Formula; Symmetry; System; Method; Minimum static SCPH frequency in the supercell at 100 K with a machine-learned potential corrected to r2SCAN [cm^-1]; Static frequency of the softest cell-doubling mode at 100 K (SCPH, r2SCAN-corrected potential) [cm^-1]; Lowest static optical phonon frequency at Γ (SCPH, r²SCAN-corrected potential, 100 K) [cm^-1]; Anharmonicity measure σ at 100 K from SCPH with an r2SCAN-corrected potential; SCPH volume V at T = 100 K with an interatomic potential corrected to the r2SCAN level [A^3/atom]; SCPH phonon free energy at 100 K using a machine-learned potential corrected to r2SCAN [meV/atom]
RbCd2; Imma; temperature: 100; self-consistent phonons (a learned potential corrected by r2SCAN, on DFT's structure as the potential relaxed it when warm); 22; 23; 37; 0.24; 34.20; -2.8